Q: What does r2SCAN+rVV10 give for Ga2SbP (space group I-42d)?
A: The density is 5.08 g/cm³, the energy above competing phases is 34 meV/atom and the cohesive energy is 3.43 eV/atom.

Task: estimate the DFT (r2SCAN) result for hexagonal SnPtTm (space group P-62m).
Answer: density 12.72 g/cm³, energy above competing phases -122 meV/atom and states at Fermi level 0.29 per eV per atom

Task: estimate the DFT (r2SCAN) result for LaEuRu6B4 (space group Pmmm).
Answer: density 9.69 g/cm³, energy above competing phases 37 meV/atom, cohesive energy 6.12 eV/atom and states at Fermi level 0.73 per eV per atom

Task: estimate the DFT (r2SCAN) result for hexagonal InCu (space group P6/mmm).
Answer: density 8.08 g/cm³, energy above competing phases 0 meV/atom, cohesive energy 3.20 eV/atom and states at Fermi level 0.30 per eV per atom

Q: What does DFT (r2SCAN) give for alpha-WB (space group I41/amd)?
A: The density is 15.63 g/cm³, the energy above competing phases is -62 meV/atom, the cohesive energy is 7.46 eV/atom and the states at Fermi level is 0.28 per eV per atom.
Experiment gives it a density of 15.2 g/cm³ (298 K) and a cohesive energy of 7.73 eV per atom (tetragonal, atomization energy from thermochemical data at 298 K).

Task: estimate the DFT (r2SCAN) result for monoclinic CdP2O6 (space group C2/c).
Answer: density 3.66 g/cm³, energy above competing phases 7 meV/atom and cohesive energy 4.93 eV/atom
Measurements on CdP2O6 (orthorhombic, P212121) find a density of 3.88 g/cm³ (X-ray diffraction).

Task: estimate the DFT (r2SCAN) result for SrYAsS (space group P4/mmm).
Answer: density 4.52 g/cm³ and cohesive energy 4.97 eV/atom

Task: estimate the r2SCAN+rVV10 result for demicheleite-(I) (BiSI).
Answer: density 6.60 g/cm³, energy above competing phases -21 meV/atom and cohesive energy 2.86 eV/atom
Experiment gives it a density of 6.6 g/cm³ (paraelectric phase I).

Q: What does DFT-PBE give for tetragonal ThLa2N3 (space group I4/mmm)?
A: The density is 8.41 g/cm³, the energy above competing phases is 8 meV/atom, the cohesive energy is 6.50 eV/atom and the states at Fermi level is 0.28 per eV per atom.

Q: What does DFT (r2SCAN) give for hexagonal Pd6SiAs2 (space group P-62m)?
A: The density is 10.02 g/cm³, the energy above competing phases is -13 meV/atom, the cohesive energy is 4.40 eV/atom and the states at Fermi level is 0.46 per eV per atom.

Task: estimate the DFT (r2SCAN) result for monoclinic Ga4SrO7 (space group C2/c).
Answer: density 4.65 g/cm³, energy above competing phases 4 meV/atom and cohesive energy 5.06 eV/atom

Q: What does DFT (r2SCAN) give for tetragonal BiCuLaSb (space group P4/nmm)?
A: The density is 8.52 g/cm³, the energy above competing phases is 84 meV/atom, the cohesive energy is 3.84 eV/atom and the states at Fermi level is 0.37 per eV per atom.